amorphous In-Ga-Zn oxide (In:Ga:Zn = 4:1:1), H atom (of a hydroxyl; nearest O at 1.007 and 1.61 Å; its O has Ga at 1.85 Å (which has 4 O), In at 2.16 Å (4 O)) at an O vacancy holding two H (charge +2; as one H on metal and a hydroxyl; the missing O was bonded to 2 In, 1 Ga and 1 Zn; nearest metals In at 1.6 Å, Ga at 2.4 Å, In at 2.5 Å, Zn at 2.8 Å and In at 3.7 Å); r2SCAN (remark: such values missed their lab check, which had only other elements; a learned potential made the glass); C_Q (e²qQ/h) of ²H 0.179 MHz; electric field gradient asymmetry parameter 0.14
dissociative attachment of a free electron to TeO₂F₂ (gas phase, products TeOF₂⁻ and O); ωB97M-V//ωB97X-D3(BJ) (remark: not checked against measurements; unsure, as CCSD(T) disagrees); thermodynamic energy threshold E_thr at 0 K -0.38 eV
dissociation of adsorbed MoO₂I into adsorbed MoOI and O on Mo(110); harmonic transition-state theory on r²SCAN+rVV10//rev-vdW-DF2 (remark: the same calculation in rev-vdW-DF2 missed its lab check on barriers; a bond is so stretched that an adsorbate may be little more than its pieces; the saddle has no imaginary mode on a rigid slab; an earlier saddle may be higher); log10 k_f(200 °C) in s⁻¹ 9.5; log10 k_f(300 °C) in s⁻¹ 10.1; log10 k_f(400 °C) in s⁻¹ 10.5
corundum-type gallium(III) oxide, interstitial P; r²SCAN with HSE06 band edges + a hydrogenic model with r²SCAN's band mass (remark: a lower state may be missing; the host's gap may be too narrow); (+/0) charge transition level above the VBM 4.62 eV; donor ionization energy (+/0) 0.02 eV
cleavage of the AsOCl₂–Cl bond in gas-phase AsOCl₃; CCSD(T)//ωB97X-D3(BJ) (remark: not checked against measurements); bond dissociation energy at 0 K 2.94 eV
Ge on the Zr sublattice at the 180° domain boundary on (010) in polar orthorhombic ZrO₂ (Pca2_1, No. 29), same tetragonal distortion in both domains, no polar-layer offset, q = 0, defect at nonpolar parent coordinates (0, 0, 0), 54 Å² of DW per defect; r²SCAN+rVV10 (remark: not checked against measurements; the wall slides freely from some places); binding energy between defect and domain wall, E_b > 0 for attraction 0.685 eV
bare wurtzite ZnO(10-10), ordered monolayer of the phosphonic acid C4H11O3P (R-PO(OH)2 → RPO3H* + H*, R = butyl, H* on a surface anion), 3.98 molecules/nm², 2 per cell; optB88-vdW on rev-vdW-DF2 geometries (remark: this kind of calculation missed its lab check; such changes were mostly too negative; a proton has passed between the heads, so the equation gives their average form); ΔΦ (vacuum level shift, no band bending) -0.29 eV
monoclinic ZrO2 in P21/c, F on O's site next to a vacancy of O, charge +1, on the O site with 4 Zr at 2.15 to 2.27 Å and the O site with 3 Zr at 2.05 to 2.16 Å, atom: Zr with 5 O at 2.05 to 2.21 Å and 1 F at 2.17 Å, 2.2 Å from the defect; HSE06 ΔSCF on r²SCAN geometries (remark: such values missed their lab check, which had only other elements); Zr 3d BE shift vs. pristine crystal -0.54 eV
monoclinic HfO2 in P21/c, C on O's site, on the O site with 3 Hf neighbours at a mean 2.08 Å, net spin 0 μB at charge +4 and 1 μB at charge +3, in a metastable form at charge +3; HISS (remark: it has rearranged away from the named sites; the host also self-traps holes; such barriers missed their lab check, and real ones can be far lower); classical hole capture barrier at charge +3 from the configuration coordinate diagram 0.51 eV; Marcus hole-capture barrier, q = +3 0.67 eV
bare Si0.5Ge0.5(100), with buckled dimers (p(2×2)), SiHCl3 adsorbed, 1.22 nm² cell; transition-state theory on r²SCAN+rVV10 (remark: not checked against measurements; one random arrangement of the alloy); Arrhenius activation energy E_a,des for desorption of the intact molecule, T = 250 °C 0.34 eV; log10 of the prefactor of molecular desorption in s⁻¹ at 250 °C 16.0; base-10 logarithm of the rate constant for desorption of the intact molecule in s⁻¹ at 150 °C 11.9; base-10 logarithm of the rate constant for desorption of the intact molecule in s⁻¹ at 250 °C 12.7
clean C54-TiSi₂(001), MoCl5 adsorbed on a full inhibitor layer of butanethiol (bound by BuSH → C4H9S* + H*; 5.1 per nm²), less one molecule per cell,, simulation cell cross-section 1.57 nm²; transition-state theory on optB88-vdW//r²SCAN+rVV10 (remark: not checked against measurements; the slab has a lower form; with estimated vibrations); Arrhenius activation energy E_a,des for desorption of the intact molecule, T = 400 °C 1.76 eV; base-10 logarithm of the rate constant for desorption of the intact molecule in s⁻¹ at 250 °C 0.4; base-10 logarithm of the rate constant for desorption of the intact molecule in s⁻¹ at 400 °C 4.3; base-10 logarithm of the rate constant for desorption of the intact molecule in s⁻¹ at 550 °C 6.6
NH(a) → H(a) + N(a) on the Ru(0001) surface with a preadsorbed NH layer of areal density 9.8 nm⁻², cell cross-section 1.02 nm^2; RPBE//rev-vdW-DF2 (remark: not checked against measurements); reaction energy for separately adsorbed reactants and products 0.41 eV